| crystal | space group | case | theory | remark | result |
|---|---|---|---|---|---|
| chalcopyrite CdGeAs$_2$ | I-42d, No. 122 | - | r2SCAN+rVV10 | - | nearest neighbours (Ge–As) 2.44 Å; nearest neighbours (Cd–As) 2.63 Å |
| rhombohedral TlLuTe$_2$ | R-3m, No. 166 | antisite lutetium on the thallium sublattice, in the growth limit that most favours this defect | r2SCAN+rVV10 with HSE06 band edges | further charges may be stable | formation energy with Fermi level at valence band top (charge +2) 0.98 eV; formation energy with Fermi level at valence band top (charge +1) 1.88 eV; formation energy with Fermi level at valence band top (charge 0) 2.83 eV |
| tetragonal GdCoSi (001) | P4/nmm, No. 129 | top layer Gd, then Si | r²SCAN | - | tensile surface stress averaged over directions 0.7 N/m |
| monoclinic ZrO$_2$ | P2$_1$/c, No. 14 | complex of a magnesium substitutional on zirconium and a tantalum substitutional on zirconium | r²SCAN | the host may rearrange around Mg_Zr–Ta_Zr(+1) | binding energy (positive if they attract) (Mg_Zr(0) + Ta_Zr(+1) → Mg_Zr–Ta_Zr(+1)) 0.13 eV |
| 2H-WS$_2$ | P6$_3$/mmc, No. 194 | antisite tungsten on the sulfur sublattice | r2SCAN+rVV10 with HSE06 band edges | - | transition level above valence band (+1/0) 0.81 eV; transition level below conduction band (+1/0) 0.85 eV |
| monoclinic BaSc$_4$Si$_5$O$_{17}$ (100) | P2$_1$/m, No. 11 | top layer 2 O, then Sc$_2$O$_7$ | r²SCAN | - | filled surface states above valence top 0.76 eV; empty surface states below conduction bottom 0.18 eV; tensile surface stress averaged over directions 2.0 N/m |
| Co4TbB4 | P42/nmc | (101) facet, terminated by half a plane of Tb2B2 over Co, Co2B3, Co, Co, Co2B3, Co, Tb2B2 and Co | r²SCAN | - | outer atoms move out from slab middle (B) -0.29 Å; outer atoms move out from slab middle (Tb) 0.00 Å |
| MgGaVO4 | Imma | (101) surface, ending in half a plane of O over Ga and, on the other side, ending in half a plane of O over MgV2 | r2SCAN+U | - | mean surface energy 1.91 J/m²; mean tensile surface stress averaged over directions 1.6 N/m |
| orthorhombic Rb$_2$Pt$_3$S$_4$ | Fmmm, No. 69 | phosphorus substitutional on sulfur | r2SCAN+rVV10 with HSE06 band edges | - | zero phonon line (electron capture at charge 0) 1.45 eV; relaxation energy (electron capture at charge 0) 0.32 eV; mean phonon energy (electron capture at charge 0) 15 meV; lower bound on the Huang Rhys factor (electron capture at charge 0) 21.1; classical barrier to nonradiative capture (electron capture at charge 0) 0.99 eV; emission peak if radiative (electron capture at charge 0) 1.13 eV |
| Sn4Te5 | P-3m1 | (0001) surface, ending in Te over Sn | r2SCAN+rVV10 | - | outer atoms move out from slab middle (Te) -0.02 Å |
| rhombohedral Ba$_2$NdSbO$_6$ | R-3, No. 148 | tungsten substitutional on antimony | r2SCAN with HSE06 band edges | further charges may be stable | unpaired electrons (charge +1) 0.00; unpaired electrons (charge 0) 1; unpaired electrons (charge -1) 2 |
| CaFeF5 | P21/c | (001) surface, ending in half a plane of F over F, Fe, F, F, F, 2 Ca, F, F, F, Fe, F, 2 F and F | r2SCAN+U | - | theoretical gap at face 3.31 eV |
| orthorhombic MgZnSe$_2$ | Pmn2$_1$, No. 31 | antisite zinc on the magnesium sublattice, in the growth limit that most favours this defect | r2SCAN+rVV10 with HSE06 band edges | - | formation energy with Fermi level at valence band top (charge 0) 0.00 eV |
| monoclinic Cu$_2$HgSiTe$_2$Se$_2$ (110) | C2, No. 5 | top layer half a layer of Hg, then Se, from the bulk band edges | r2SCAN+rVV10 | - | ionization energy 4.6 eV |
| orthorhombic InVO$_4$ | - | nitrogen substitutional on oxygen, Wyckoff site 8g, x = 0.24, y = 0.98, z = 0.25 | r2SCAN with HSE06 band edges | - | zero phonon line (electron capture at charge 0) 2.42 eV; relaxation energy (electron capture at charge 0) 0.83 eV; mean phonon energy (electron capture at charge 0) 70 meV; lower bound on the Huang Rhys factor (electron capture at charge 0) 11.8; classical barrier to nonradiative capture (electron capture at charge 0) 0.76 eV; emission peak if radiative (electron capture at charge 0) 1.59 eV |
| tetragonal Sn$_5$TeSe$_4$ (110) | I4, No. 79 | top layer half a layer of SnTe, then SnSe, from the bulk band edges | HSE06 | - | electron affinity 3.9 eV |
| orthorhombic SnBr$_2$ | Pnma, No. 62 | bromine diffusing interstitially, ion charge: -1, path: the easiest that leads in all three directions | r2SCAN+rVV10 on a learned potential's paths | - | migration barrier in all three directions 0.59 eV |
| monoclinic AuSiTe | C2/m, No. 12 | - | r2SCAN+rVV10 | - | layer thickness between outermost nuclei 5.69 Å; layer spacing in the crystal 7.86 Å; shortest contact between layers 3.74 Å |
| FeTi2O5 | Cmcm | (100) surface, ending in half a plane of FeTi2O5 over FeTi2O5, from the bulk band edges | r2SCAN+U | - | electron affinity 3.7 eV |
| monoclinic Ga$_2$O$_3$ | - | complex of a chlorine substitutional on oxygen and hydrogen at an interstitial site | HSE06 | - | binding energy (positive if they attract) (Cl_O(+1) + H_i(+1) → Cl_O–H_i(+2)) -0.35 eV; binding energy (positive if they attract) (Cl_O(+1) + H_i(+1) + 2 e⁻ → Cl_O–H_i(0)) -0.24 eV |
| monoclinic LiN$_3$ (11-1) | C2/m, No. 12 | top layer N, then LiN, from the bulk band edges | HSE06 | - | ionization energy 6.5 eV |
| wurtzite GaAs | P6$_3$mc, No. 186 | arsenic vacancy | DD-RSH-CAM | further charges may be stable | transition level above valence band (+1/-1) 0.73 eV; transition level below conduction band (+1/-1) 0.79 eV; transition level above valence band (-1/-3) 1.17 eV; transition level below conduction band (-1/-3) 0.36 eV |
| tetragonal SrPdGe$_2$Si (001) | I4mm, No. 107 | top layer Sr, then Si and, on the other side, top layer Pd, then 2 Ge | r²SCAN | - | mean surface energy 1.11 J/m²; mean tensile surface stress averaged over directions 0.2 N/m |
| hexagonal CoNb$_4$S$_8$ (10-10) | P6$_3$/mmc, No. 194 | top layer 2 Nb, then 4 S | r²SCAN | - | tensile surface stress averaged over directions 0.9 N/m |